Calculations on Ca$_3$La$_2$Ge$_4$ in P2$_1$/c, no. 14 with DFT-r2SCAN yield a Bader partial charge averaged over Ca sites of 1.33 e, a Bader partial charge averaged over La sites of 1.43 e and a Bader partial charge averaged over Ge sites of -1.71 e.

Calculations on CaYAuIn in P4mm, no. 99 with DFT-r2SCAN yield a Bader partial charge averaged over Ca sites of 1.35 e, a Bader partial charge averaged over Y sites of 1.62 e, a Bader partial charge averaged over Au sites of -1.69 e and a Bader partial charge averaged over In sites of -1.29 e.

Calculations on Ca2MgSbO6 in P21/c with DFT-r2SCAN yield a Bader partial charge averaged over Ca sites of 1.61 e, a Bader partial charge averaged over Mg sites of 1.77 e, a Bader partial charge averaged over Sb sites of 3.06 e and a Bader partial charge averaged over O sites of -1.34 e.

Calculations on Sr2MgPt3Si4 in P-4m2 with DFT-r2SCAN yield a Bader partial charge averaged over Sr sites of 1.38 e, a Bader partial charge averaged over Mg sites of 1.56 e, a Bader partial charge averaged over Pt sites of -1.74 e and a Bader partial charge averaged over Si sites of 0.22 e.

Calculations on Rb$_2$PtS$_2$ in Immm, no. 71 with r2SCAN+rVV10 yield a Bader partial charge averaged over Rb sites of 0.79 e, a Bader partial charge averaged over Pt sites of 0.07 e and a Bader partial charge averaged over S sites of -0.82 e.

Calculations on CaAu$_2$SiTe$_4$ in I222, no. 23 with r2SCAN+rVV10 yield a Bader partial charge averaged over Ca sites of 1.51 e, a Bader partial charge averaged over Au sites of -0.24 e, a Bader partial charge averaged over Si sites of 0.79 e and a Bader partial charge averaged over Te sites of -0.46 e.

With DFT-r2SCAN, we obtain for LiSr$_3$AuO$_6$ in R$\bar{3}$c, no. 167 a Bader partial charge averaged over Li sites of 0.91 e, a Bader partial charge averaged over Sr sites of 1.60 e, a Bader partial charge averaged over Au sites of 1.59 e and a Bader partial charge averaged over O sites of -1.22 e.

Calculations on C24H21F2NO3 in P1 with r2SCAN+rVV10 yield a Bader partial charge averaged over C sites of 0.17 e, a Bader partial charge averaged over H sites of 0.11 e, a Bader partial charge averaged over O sites of -1.20 e, a Bader partial charge averaged over N sites of -1.34 e and a Bader partial charge averaged over F sites of -0.70 e.

With DFT-r2SCAN, we obtain for Sr$_2$Eu(AsO$_4$)$_2$ in R$\bar{3}$m, no. 166 a Bader partial charge averaged over Sr sites of 1.67 e, a Bader partial charge averaged over Eu sites of 1.66 e, a Bader partial charge averaged over As sites of 2.80 e and a Bader partial charge averaged over O sites of -1.32 e.

Calculations on TiTa6Mo5 in Cmmm with DFT-r2SCAN yield a Bader partial charge averaged over Ti sites of 1.05 e, a Bader partial charge averaged over Ta sites of 0.40 e and a Bader partial charge averaged over Mo sites of -0.68 e.

With r2SCAN+U+rVV10, we obtain for LiCo(CO$_3$)$_2$·4H$_2$O in Cc, no. 9 a Bader partial charge averaged over Li sites of 0.90 e, a Bader partial charge averaged over Co sites of 1.54 e, a Bader partial charge averaged over H sites of 0.63 e, a Bader partial charge averaged over C sites of 2.36 e and a Bader partial charge averaged over O sites of -1.22 e.

Calculations on SrPd$_4$Ga$_2$ in P4$_2$/mnm, no. 136 with DFT-r2SCAN yield a Bader partial charge averaged over Sr sites of 1.38 e, a Bader partial charge averaged over Pd sites of -0.51 e and a Bader partial charge averaged over Ga sites of 0.32 e.